crystal; system; method; shortest interfacial C-Cu bond, adsorbate C to substrate Cu [Å]; largest Δr(C–H) upon adsorption [Å]; largest change in C-C bond length on adsorption [Å]
PhEt adsorbed on bare Cu(111); molecular adsorption, coverage 0.67 nm⁻²; r2SCAN+rVV10; 2.54; 0.014; -0.013